First-principles data

DFT-PBEsol predicts that Hf2In2C [R-3m] (+3% biaxial strain in the (0001) plane, other dimensions held) has an average DOS within approximately ±0.2 eV of the Fermi level of 0.377 states/eV per atom, an E(ε) − E(0) of 27.48 meV/atom and an average in-plane stress (σ_xx + σ_yy)/2 (tensile > 0) of 7.238 GPa.
GW (G₀W₀@r2SCAN) predicts that Cd2Zn2Se3Te [C2] has a computed electronic band gap of 1.7 eV.